Cl4CrMn (Fdd2) / a test of r2SCAN+U+rVV10's magnetic order (no splitting calculated) / mean altermagnetic splitting in HSE06: 0.000 eV
Ni2NbO3F3 (Pmn21) / a test of r2SCAN+U's magnetic order (no splitting calculated) / mean altermagnetic splitting in HSE06: 0.000 eV
O5OsSr2 (C2/c) / a study of an altermagnet's splitting in HSE06 (with r2SCAN's k-mesh correction) (remark: from a coarse k-mesh) / mean altermagnetic splitting in HSE06: 0.045 eV
CrI6Mn2 (P21/c) / a study of an altermagnet's splitting in HSE06 (with r2SCAN+U+rVV10's k-mesh correction) / mean altermagnetic splitting in HSE06: 0.042 eV
F2Mn2O (Cc) / a study of an altermagnet's splitting in HSE06 (with r2SCAN's k-mesh correction) / mean altermagnetic splitting in HSE06: 0.105 eV
La2AuRuO6 (Pnnm) / a test of r2SCAN's magnetic order (no splitting calculated) / mean altermagnetic splitting in HSE06: 0.000 eV
CuLa2O6Pb (P21/c) / a test of r2SCAN's magnetic order (no splitting calculated) / mean altermagnetic splitting in HSE06: 0.000 eV
CoF4Li (P21/c) / a test of r2SCAN+U's magnetic order (no splitting calculated) / mean altermagnetic splitting in HSE06: 0.000 eV
CrO4VZn (Imma) / a test of r2SCAN's magnetic order (no splitting calculated) / mean altermagnetic splitting in HSE06: 0.000 eV
MnO4Sb2 (P42/mbc) / a test of r2SCAN's magnetic order (no splitting calculated) / mean altermagnetic splitting in HSE06: 0.000 eV
F4MnZn (P2/c) / a test of r2SCAN+U's magnetic order (no splitting calculated) / mean altermagnetic splitting in HSE06: 0.000 eV
Co2FO4P (C2/c) / a test of r2SCAN+U+rVV10's magnetic order (no splitting calculated) / mean altermagnetic splitting in HSE06: 0.000 eV
KOsF6 (R-3) / a test of r2SCAN+rVV10's magnetic order (no splitting calculated) / mean altermagnetic splitting in HSE06: 0.000 eV
CrS3Sb (Pnma) / a test of r2SCAN's magnetic order (no splitting calculated) / mean altermagnetic splitting in HSE06: 0.000 eV
MnNaO2 (I41/amd) / a study of an altermagnet's splitting in HSE06 (with r2SCAN's k-mesh correction) (remark: from a coarse k-mesh) / mean altermagnetic splitting in HSE06: 0.083 eV
BiFe2F3 (C2) / a test of r2SCAN+U's magnetic order (no splitting calculated) / mean altermagnetic splitting in HSE06: 0.000 eV